First-principles data

We ran HSE06 hybrid DFT on a (101) slab of YHf4Co5 (P4/mmm, no. 123) (slab thickness = 9.2 Å) and found that its work function φ is 3.64 eV.
We ran mBEEF on the (110) surface of Hf2MoRu (P4/mmm) (6.8 Å film) and found that its work function φ is 4.35 eV.
When a (11-20) slab of NbCrGaC (P6_3mc, no. 186) (slab thickness = 6.0 Å) is calculated with HSE06 hybrid DFT, the work function φ is 3.52 eV.
We ran HSEsol on a (10-10)-cut slab of VNi3 (roughly 8 angstroms thick) and found that its work function φ is 4.92 eV.
When a (010) slab of MoNiB2 (P2_1/m, no. 11) (slab thickness = 6.0 Å) is calculated with DFT (PBEsol), the work function φ is 5.05 eV.
We ran r2SCAN meta-GGA on a (11-20) slab of YNi2Cu (R-3m, no. 166) (slab thickness = 4.0 Å) and found that its work function φ is 4.25 eV.
We ran HSE06+D3(BJ) on an atomically thin sheet of titanium monofluoride (R-3m, no. 166) (4 monolayers) and found that its work function φ is 3.79 eV.
When the (010) surface of PbSn5Te6 (C2/m) (6.7 Å film) is calculated with HSE06 hybrid DFT (remark: doubtful), the work function φ is 4.57 eV.
We ran r2SCAN meta-GGA on the (11-20) surface of Sc4Au3In (R-3m) (7.2 Å film) and found that its work function φ is 3.84 eV.
When a (0001) slab of Rh3Ga2Al2 (R-3m, no. 166) (slab thickness = 6.7 Å) is calculated with r2SCAN+SOC, the work function φ is 4.64 eV.
We ran HSE06 hybrid DFT on a (110) slab of CoNi3Cu2 (P4mm, no. 99) (slab thickness = 3.5 Å) (remark: doubtful: the cells may be in different spin or electronic states, so their differences needn't come from the stated change) and found that its work function φ is 4.53 eV.
When the (100) surface of CoPt2Ni (I4/mmm) (5.7 Å film) is calculated with DFT (PBEsol), the work function φ is 5.32 eV.
We ran HSE06 hybrid DFT on the (100) surface of CoTe2 (C2/m) (9.6 Å film) and found that its work function φ is 5.08 eV.
When a (101) slab of Co4Pt5Cu (P4/mmm, no. 123) (slab thickness = 10.6 Å) is calculated with DFT (PBEsol), the work function φ is 4.85 eV.
We ran r2SCAN meta-GGA on the (110) surface of SrZrPd2 (P4/mmm) (9.6 Å film) and found that its work function φ is 2.89 eV.
We ran r2SCAN+SOC on a (110) slab of TiTa2 (I4/mmm, no. 139) (slab thickness = 11.6 Å) and found that its work function φ is 4.74 eV.
When a (100) slab of AuCu2Zn (I-4m2, no. 119) (slab thickness = 5.6 Å) is calculated with optB88-vdW, the work function φ is 4.82 eV.
When the Sb_S defect (next to 1 Cr and 2 In) in a sheet of InCrS3 (1-in-12 replacement) is calculated with vdW-DF-C09 (remark: doubtful), the work function φ is 5.61 eV.
We ran r2SCAN meta-GGA on a (100)-cut slab of SrPd2Si2 (thickness ≈ 8 Å, Cu substituted for the outermost Pd) and found that its work function φ is 3.81 eV.
When the (001) surface of V11Co (Immm) (12.3 Å film) is calculated with DFT-LDA, the work function φ is 5.12 eV.
We ran r2SCAN meta-GGA on a (101) slab of Mn2AgAl3 (P4/mmm, no. 123) (slab thickness = 10.7 Å) and found that its work function φ is 4.22 eV.
When a (10-10) slab of LaNi2Ga (P6_3/mmc, no. 194) (slab thickness = 14.4 Å) is calculated with r2SCAN meta-GGA, the work function φ is 3.31 eV.
We ran r2SCAN meta-GGA on a (001) slab of MgZr2N3 (Pnma, no. 62) (slab thickness = 14.3 Å) and found that its work function φ is 2.45 eV.
When a (101) slab of Nb3B2 (P4/mbm, no. 127) (slab thickness = 8.7 Å) is calculated with HISS, the work function φ is 3.74 eV. Measurements on Nb3B2 (P4/mbm) find a work function of 3.37 eV (298 K).